Calculated properties

With rev-vdW-DF2, we obtain for the (001) surface of TiCoSi [Pnma] (6.9 Å thick) (remark: doubtful: it includes the strain energy of another functional's geometry) a specific surface energy of 2.98 J/m2.
With DFT (PBEsol), we obtain for the (001) surface of Cu₂Zn [Cmcm] (3.7 Å thick) a specific surface energy of 1.58 J/m2.
Calculations on the (110) surface of chalcopyrite-type ZnSnSb₂ (4.4 Å thick) with DFT (PBEsol) yield a specific surface energy of 0.47 J/m2.
With AM05, we obtain for the (0001) surface of C40 CrSi2 [P6222] (6.3 Å film) (remark: doubtful: it includes the strain energy of another functional's geometry) a specific surface energy of 2.35 J/m2.
Calculations on the (112̄0) surface of Ga₂InSb₃ [P3m1] (4.4 Å thick) with DFT (PBEsol) yield a specific surface energy of 0.41 J/m2.
Calculations on the (001) surface of Ta2NbGe6 [C222] (13.6 Å film) with DFT (r2SCAN) (remark: doubtful: it includes the strain energy of another functional's geometry) yield a specific surface energy of 1.91 J/m2.
With revTPSS, we obtain for the (010) surface of HfZrO4 [Pc] (15.7 Å film) (remark: doubtful: it includes the strain energy of another functional's geometry) a specific surface energy of 1.47 J/m2.
Calculations on the (0001) surface of Mn3Sn [P63/mmc] (8.5 Å film) with PET-OMat-S (machine-learned potential) yield a specific surface energy of 1.38 J/m2.
Calculations on the (100) surface of RbO [Immm] (10.4 Å thick) with TPSS (remark: doubtful: it includes the strain energy of another functional's geometry) yield a specific surface energy of 0.37 J/m2.
Calculations on the (001) surface of Fe₂CoO₃ [I4/mmm] (6.3 Å thick) with DFT (PBEsol) yield a specific surface energy of 0.73 J/m2.
Calculations on the (111) surface of bcc Ta (6.6 Å thick) with PET-OMAD-S (machine-learned potential) yield a specific surface energy of 2.93 J/m2. In the lab, Ta (bcc, Im-3m) shows a mean surface energy of 2.8 J/m².
With PET-MAD-S 1.6 (machine-learned potential), we obtain for the (001) surface of B1 PbTe (9.8 Å thick) a specific surface energy of 0.28 J/m2.
With AM05, we obtain for the (112̄0) surface of AlB2-type ScB₂ [P6/mmm] (10.9 Å thick) (remark: doubtful: it includes the strain energy of another functional's geometry) a specific surface energy of 3.39 J/m2.
With DFT (r2SCAN), we obtain for the (112̄0) surface of HgZnSSe [P3m1] (4.1 Å thick) a specific surface energy of 0.23 J/m2.
Calculations on the (11-20) surface of HfZrRu2Sb2 [R3m] (4.4 Å film) with DFT (PBE) (remark: doubtful: it includes the strain energy of another functional's geometry) yield a specific surface energy of 1.44 J/m2.
Calculations on the (010) surface of HfO2 [Pca21] (10.0 Å film) with DFT (PBEsol) yield a specific surface energy of 2.00 J/m2.
With PET-OMAD-S+D3(BJ) (machine-learned potential), we obtain for the (110) surface of chalcopyrite ZnSnAs₂ (8.3 Å thick) a specific surface energy of 0.88 J/m2.
Calculations on the (110) surface of TiGeSi [F222] (4.2 Å thick) with DFT (PBE) (remark: doubtful: it includes the strain energy of another functional's geometry) yield a specific surface energy of 1.67 J/m2.
With DFT (PBEsol), we obtain for the (010) surface of CrPd3Co2O6 [C2/m] (8.5 Å film) a specific surface energy of 1.55 J/m2.
With MACE-MPA-0 (machine-learned potential), we obtain for the (110) surface of RuRhCo₂ [P4/mmm] (7.4 Å thick) a specific surface energy of 2.42 J/m2.
Calculations on the (111) surface of vacancy-ordered double perovskite Rb₂TeCl₆ (6.1 Å thick) with DFT (LDA) (remark: doubtful: it includes the strain energy of another functional's geometry) yield a specific surface energy of 0.14 J/m2.
Calculations on the (010) surface of HfTiGe2 [Amm2] (7.6 Å film) with DFT (PBEsol) yield a specific surface energy of 1.80 J/m2.
Calculations on the (100) surface of In₂GaP₂As [Imm2] (6.2 Å thick) with MACE-MPA-0+D3(BJ) (machine-learned potential) yield a specific surface energy of 0.79 J/m2.
With DFT (r2SCAN), we obtain for the (010) surface of InGa5P6 [Cm] (17.5 Å film) (remark: doubtful: it includes the strain energy of another functional's geometry) a specific surface energy of 0.87 J/m2.